{"formula": "LuScIn", "sg": "No. 129", "xc": "HSE06 hybrid DFT", "remark": "doubtful: it includes the strain energy of another functional's geometry", "formation enthalpy [eV atom⁻¹]": -0.40}
{"formula": "LiRhSSe", "sg": "R3m", "xc": "WC", "formation enthalpy [eV atom⁻¹]": -0.74}